Within PBE, the (10-10) facet of Cd3Zn3TeS2Se3 (P31m) (6.3 Å film) is found to have an E_vac − E_VBM of 5.8 eV. Measurements on Si0.8Ge0.2 (alloy, amorphous) find an optical gap of 1.62 eV (film, hydrogenated (a-Si1-xGex:H), glow discharge). Within revTPSS, As_Ge in GeSi4 (C2/m) (1 in 6) is found to have a theoretical maximum bandgap in the neighbourhood of the Fermi energy of 0.391 eV and a theoretical energy gap between occupied and unoccupied states of 0.000 eV. Sb3GaSe3STe2 (Cm) was studied in vdW-DF-C09, where its mixing enthalpy with respect to Cm Sb3GaSe4Te2 and Cm Sb3GaS4Te2 equals 3.205 meV/atom. Within PBEsol+D3(BJ), the (11-20) facet of HgZnSeTe (P3m1) (8.6 Å film) is found to have an E_vac − E_VBM of 5.5 eV. epsilon-Ag3Sn was studied in PBE, where its near-Fermi-level density of states (DOS, window half-width ≈ 0.2 eV) equals 0.272 states/eV per atom. The (100) surface of HfNi2Si2 (I4/mmm) (3.7 Å film) was studied in PW91, where its near-Fermi-level density of states (DOS, window half-width ≈ 0.2 eV) equals 0.628 states/eV per atom. Within PBE, SnSi3C4 (P-43m) is found to have a ⟨ε∞⟩ of 7.941, a polarization-averaged long-wavelength refractive index of 2.818 and an extraordinary minus ordinary refractive index of 0.000. A sheet of InGaSe2 (Cm) (1 layer) was studied in r²SCAN, where its directional harmonic mean hole mass ⟨1/mh*⟩⁻¹ equals 3.748 mₑ. TiVO4 (Pnc2) was studied in MACE-MPA-0 (machine-learned potential), where its cell volume per atom equals 10 Å³ per atom. Within rev-vdW-DF2, Al_Si (next to 3 C) in Si3C (R3m) (1 in 21) is found to have a near-Fermi-level density of states (DOS, window half-width ≈ 0.4 eV) of 0.145 states/eV per atom. Mg4SiGe (P4/mmm) was studied in PBE+D3 (remark: doubtful: it includes the strain energy of another functional's geometry), where its mixing enthalpy with respect to Fm-3m Mg2Ge and Fm-3m Mg2Si equals 0.311 meV/atom. Within PBEsol, P substituting for Sb in zinc-blende GaSb (F-43m) (1 in 16) (remark: doubtful) is found to have a ΔE_sub of -0.2 eV. The (11-20) surface of Ga5As4Sb (R3m) (4.1 Å film) was studied in PBE, where its surface energy per unit area equals 0.4 J/m^2. Within PBEsol, Ti2NbN3 (I4/mmm) is found to have a cell length a of 3.024 Å, a length of lattice vector c of 12.79 Å, a crystal density of 6.553 g cm⁻³, a mean nearest-neighbour (NN) spacing of 2.097 Å and a minimum nearest-neighbour distance of 2.077 Å. Within r²SCAN, the (100) surface of Hf2Al3 (Fdd2) (7.1 Å film) is found to have a surface energy per unit area of 1.9 J/m^2. Within PBE, neutral Ti_Ge in Ti2SiGe (C2/m) (32-atom cell) is found to have a near-Fermi-level density of states (DOS, window half-width ≈ 0.4 eV) of 0.705 states/eV per atom. Within PBE, the (100) facet of Li3Mg2 (C2/m) (7.2 Å film) is found to have a surface energy per unit area of 0.8 J/m^2. The (001) facet of Ba2CuO3 (Immm) (6.5 Å film) was studied in MACE-MPA-0 (machine-learned potential), where its surface energy per unit area equals 0.4 J/m^2. Experimentally, bulk MgTe (phase not stated) has a band gap of 3.49 eV. The (10-10) facet of NiAs-type MgTe (P63/mmc) (14.7 Å film) was studied in HSEsol, where its theoretical VBM–CBM gap equals 1.9 eV. Within vdW-DF-C09, NbSiC2 (P63mc) is found to have a near-Fermi-level density of states (DOS, window half-width ≈ 0.4 eV) of 0.394 states/eV per atom. Within PBE+D3(BJ), neutral Se_S in TiSSe (P-3m1) (24-atom cell) is found to have an average outward breathing displacement of the defect's nearest neighbours of 0.037 Å and a greatest distance moved by any host atom of 0.039 Å. Within PBEsol, neutral V_Cd (site 3 of 5) in Cd5SeTe4 (Cm) (30-atom cell, from the pure elements) is found to have a formation energy E_f of 2.7 eV. The (10-10) facet of Ti2CO (R-3m) (4.3 Å film) was studied in PBEsol, where its workfunction equals 4.1 eV. Al5InN6 (P31m) was studied in PET-OMAD-S (machine-learned potential), where its cell volume per atom equals 11 Å³ per atom.